Computed values

Calculations on KTiPCl (R3m) with DFT-PBEsol yield a volume per atom of 22 Å³/atom.
Measurements on BN (hexagonal, P63/mmc) find a band gap of 6.4 eV (approximate). With HSE06@PBE, we obtain for w-BN (P63mc) a calculated band gap of 6.6 eV.
Calculations on ordered In₀.₅Ga₀.₅P (P3m1) (biaxially strained by -4.5% in the (0001) plane, cell otherwise fixed) with DFT (r2SCAN) yield a min. optical phonon freq. at Γ (imag. as negative) of 40.40 1/cm.
With DFT-PBE, we obtain for NaLiNb2O6 (R3) (+1% biaxial strain in the (0001) plane) a hole conductivity effective mass (directional harmonic mean) of 2.764 m₀.
With DFT-PBE, we obtain for Sc₆InN₇ (Immm) an effective mass of electrons of 0.27 m₀.
Calculations on Li₂NbBiO₆ (R3) with optB88-vdW yield a calculated band gap of 1.1 eV.
Calculations on Na₂BaNCl (P4/mmm) with DFT-PBEsol yield a min. optical phonon freq. at Γ (imag. as negative) of 26.70 1/cm.
With SCAN, we obtain for Hf₂Zr₂Si₃Ge (Pm) (+2.4% (001) biaxial strain) a density of states N(E) averaged over approximately EF ± 0.2 eV of 0.258 states/eV per atom.
Calculations on RhCo2Ni (Pmm2) with PET-OMat-S (machine-learned potential) yield a formation energy per atom of 0.0 eV atom⁻¹.
With SCAN, we obtain for lanthanum yttriate (P3m1) an effective mass of electrons of 1.16 m₀.
With BLYP, we obtain for a two-dimensional (2D) nanosheet of ordered In₀.₅Ga₀.₅Se (+1% equibiaxial in-plane strain) a total energy per atom referenced to zero strain of 1.399 meV/atom and an average in-plane stress σ2D (+ tensile, − compressive) of 0.610 N/m.
With DFT-PBEsol, we obtain for TiW₄Ru₅ (P4/mmm) (biaxially strained by +2.4% in the (001) plane, cell otherwise fixed) a calculated band gap of 0.0 eV.